First-principles data

When CaGaAlSe2S2 (P21, monoclinic) is calculated with r2SCAN, the average electronic part of the relative permittivity is 5.010 and the mean long-wavelength refractive index is 2.238.